Crystal; Space group; Theory; Remark; Result
Ga4MnZnSe8; C2; r2SCAN+rVV10 and PBEsol+U; signs depend on the cell's orientation; "piezoelectric strain coefficient (d34) -1.9 pC/N; piezoelectric strain coefficient (d36) 0.7 pC/N"
PdRuHf2Sb2; I-42d; r²SCAN; signs depend on the cell's orientation; "piezoelectric strain coefficient (d14) 3.5 pC/N; piezoelectric strain coefficient (d36) 4.6 pC/N"
CaInVF6; P312; r2SCAN+U and HSE06; signs depend on the cell's orientation; "piezoelectric strain coefficient (d14) 24.2 pC/N; piezoelectric strain coefficient (d22) -30.9 pC/N"
defect chalcopyrite zinc aluminum selenide; -; r²SCAN; signs depend on the cell's orientation; "piezoelectric strain coefficient (d14) 2.3 pC/N; piezoelectric strain coefficient (d15) 0.1 pC/N; piezoelectric strain coefficient (d31) -0.1 pC/N; piezoelectric strain coefficient (d36) 2.7 pC/N"
Cu2GeO3; Cc; r²SCAN; signs depend on the cell's orientation; "piezoelectric strain coefficient (d31) -3.6 pC/N; piezoelectric strain coefficient (d32) 1.3 pC/N; piezoelectric strain coefficient (d33) 2.5 pC/N; piezoelectric strain coefficient (d35) 7.5 pC/N"
MgLaON; Pca21; r²SCAN; signs depend on the cell's orientation; "piezoelectric strain coefficient (d15) -6.5 pC/N; piezoelectric strain coefficient (d24) -8.1 pC/N; piezoelectric strain coefficient (d31) -12.5 pC/N; piezoelectric strain coefficient (d32) -13.8 pC/N; piezoelectric strain coefficient (d33) 25.0 pC/N"
Cu2SrGeS4; P3221; r²SCAN; signs depend on the cell's orientation; "piezoelectric strain coefficient (d11) 1.2 pC/N; piezoelectric strain coefficient (d14) 1.1 pC/N"
WMnZn2N4; I-42m; r2SCAN and HSE06; signs depend on the cell's orientation; "piezoelectric strain coefficient (d14) -2.8 pC/N; piezoelectric strain coefficient (d36) -6.4 pC/N"
ZnNa2Si3O8; P21; r²SCAN; signs depend on the cell's orientation; "piezoelectric strain coefficient (d34) 1.9 pC/N; piezoelectric strain coefficient (d36) 1.7 pC/N"
Ag3Cu3P2S8; P1; r²SCAN; signs depend on the cell's orientation; "piezoelectric strain coefficient (d11) 4.9 pC/N; piezoelectric strain coefficient (d12) -2.0 pC/N; piezoelectric strain coefficient (d13) -3.3 pC/N; piezoelectric strain coefficient (d14) -0.2 pC/N; piezoelectric strain coefficient (d15) -0.4 pC/N; piezoelectric strain coefficient (d16) -1.0 pC/N"
C14H20Cl2N2Na2O7S2; C2; r2SCAN+rVV10 and r2SCAN; signs depend on the cell's orientation; "piezoelectric strain coefficient (d34) -6.8 pC/N; piezoelectric strain coefficient (d36) 1.8 pC/N"
Fe3Ti2As2; R3m; r²SCAN; signs depend on the cell's orientation; "piezoelectric strain coefficient (d15) 3.9 pC/N; piezoelectric strain coefficient (d22) 1.9 pC/N; piezoelectric strain coefficient (d31) -0.1 pC/N; piezoelectric strain coefficient (d33) 0.0 pC/N"